With DD-PBE0 on HSE06 geometries, we obtain for Si on Zr's site next to Ti on Zr's site in monoclinic ZrO2 in P21/c (charge +1, spin 1/2, about C1 symmetry, nucleus: Zr with 7 O at 2.02 to 2.46 Å, 2.12 Å from the atom with the most spin) (remark: a lower, rearranged state exists; the isotropic part is numerically unsure by about 3 MHz; the isotropic part lacks core polarization) a ⁹¹Zr isotropic hyperfine coupling constant of 11.6 MHz.